Simulation summary

Calculations on an In atom (bonded to 5 O; to 6 O without the defect; 2.44 Å from the defect) at an O vacancy holding two H (charge +2; as one H on metal and a hydroxyl; the missing O was bonded to 3 In and 1 Ga; nearest metals Ga at 1.9 Å, In at 2.3 Å, In at 2.4 Å, In at 2.6 Å and In at 3.5 Å) in amorphous InGaZnO4 of low density (5.53 g/cm³) with LAK on r2SCAN geometries (remark: such values missed their lab check, which had only other elements; a learned potential made the glass; includes a lasting rearrangement of the glass) yield a quadrupole coupling C_Q of ¹¹⁵In of -223 MHz.